1. TlScW2O8 in C2/c: r2SCAN meta-GGA W 5d orbital occupancy per atom 3.1, occupied W 5d band centre relative to the VBM -4.69 eV, O 2p orbital occupancy per atom 4.8, occupied O 2p band centre relative to the VBM -3.00 eV